Computed values

CsRbInBr5 (Pmmm, #47) / DFT-r2SCAN (remark: doubtful: the cell and its end members may not have kept one structure) / formation energy referenced to the P4/mmm phases of Cs2InBr5 and Rb2InBr5: 0.175 meV/atom